Computed values

Ag2CdGeS2Se2 (space group Fmm2) was studied in HSE06, where its volume per atom equals 24.9 Å^3/atom.